| Compound | Space group | System | Theory | Remark | Result |
|---|---|---|---|---|---|
| Ta2WN3 | P-62m | - | DFT-PBEsol | - | enthalpy of formation -1.04 eV atom⁻¹ |
| Ti2VPt | Fm-3m | Zn at the Pt position (Zn(Pt)), 1/8 substitution | DFT-PBEsol | - | cell parameter a 6.169 Å; mean dopant–neighbour distance over the 8 closest atoms 2.650 Å; lattice volume change on a per-atom basis 0.262 % |
| Mg2CdO3 | C2/m | (100) surface, 19.8 Å film | DFT-PBEsol | - | average nearest-neighbor distance ⟨d_NN⟩ 2.124 Å; slab thickness d between the centres of the outermost atoms 17.76 Å; closest atom–atom distance 2.019 Å |
| CuAlTe2 | I-42d | Zn substituting for Al, 1 in 8 | PBE+D3(BJ) | - | ΔE_sub 0.32 eV |
| chalcopyrite InGaP2 | I-42d | (110) surface, 6.0 Å film | vdW-DF2 | - | electron affinity χ 4.79 eV |
| Ti6InSn | P-6m2 | - | DFT-PBEsol | - | volume 17.4 Å^3/atom |
| Ga6P5As | P3m1 | neutral P-site vacancy (V(P)) (site 3 of 5), 48-atom supercell | DFT-PBEsol | doubtful: the moment doesn't fit the electron count, so bands are partly filled on this k-mesh | net μ_spin per cell 0.556 Bohr magnetons; maximum spin magnetic moment on a single atom 0.030 Bohr magnetons |
| LiGe | I41/amd | - | DFT-PBE | - | DOS within ~0.4 eV of E_F 0.214 states/eV per atom |
| PtNiGe2 | Pmn21 | (100) face, film thickness 5.4 Å | DFT-r2SCAN | - | average nearest-neighbor distance ⟨d_NN⟩ 2.369 Å; slab thickness d between the centres of the outermost atoms 3.614 Å; closest atom–atom distance 2.298 Å |
| ordered ZnSe0.75Te0.25 | P3m1 | - | DFT-PBEsol | - | theoretical largest energy gap near the Fermi level 0.474 eV; theoretical energy separation between the highest filled and lowest empty states 0.474 eV |
| ordered BeTe0.75Se0.25 | P-43m | - | PET-MAD-S 1.6+D3(BJ) (machine-learned potential) | - | volume 20.8 Å^3/atom |
| NbW2MoS8 | Pmm2 | neutral W-site vacancy (V(W)) (site 2 of 2), 24 atoms per supercell, pure elements as reference | DFT (LDA) | doubtful: it includes the strain energy of another functional's geometry | defect formation enthalpy ΔH_f 6.69 eV |
| Bi2InSbS2Te4 | Pm | - | PBE+D3(BJ) | - | mean interatomic distance between antimony and its 6 nearest neighbouring atoms 2.970 Å; mean interatomic distance between indium and its 6 nearest neighbouring atoms 2.865 Å |
| Pt3Se4S2 | R3 | sheet, 2 layers | DFT (LDA) | - | theoretical E_g^dir 0.359 eV |
| ordered In0.5Ga0.5As0.75Sb0.125P0.125 | Pm | - | r2SCAN+rVV10 | doubtful: it includes the strain energy of another functional's geometry | enthalpy of formation -0.32 eV atom⁻¹ |
| B2 TiZn | Pm-3m | (110) surface, 8.8 Å film | DFT-PBEsol | - | surface energy 2.11 J m-2 |
| ordered NbPtS0.5Se3.5 | Pm | - | PBE+D3(BJ) | - | DOS within ~0.4 eV of E_F 0.414 states/eV per atom |
| cubic Laves phase ZrV2 | - | Hf at the Zr position (Hf(Zr)), 1/8 substitution | DFT-PBEsol | - | DOS within ~0.4 eV of E_F 1.816 states/eV per atom |
| orthorhombic CrB | - | C at the B position (C(B)), 1/12 substitution | DFT-r2SCAN | doubtful: it includes the strain energy of another functional's geometry | ΔE_sub 1.60 eV |
| ZnAlGaSe4 | I-4 | Ge at the Ga position (Ge(Ga)), 1/5 substitution | DFT (LDA) | - | net μ_spin per cell 0.967 Bohr magnetons; maximum spin magnetic moment on a single atom 0.167 Bohr magnetons |
| ordered Hf0.6Zr0.4N | Immm | (010) face, film thickness 9.0 Å | DFT-r2SCAN | - | surface energy 1.68 J m-2 |
| ordered In0.5Ga0.5As0.25Sb0.75 | Amm2 | - | DFT-PBEsol | - | enthalpy of formation -0.10 eV atom⁻¹ |
| ordered HfSe1.5S0.5 | - | atomically thin sheet | PET-OMAD-S (machine-learned potential) | - | enthalpy of formation -1.38 eV atom⁻¹ |
| VRuSi | F-43m | (110) face, film thickness 10.0 Å | DFT-PBEsol | - | DOS within ~0.2 eV of E_F 1.110 states/eV per atom |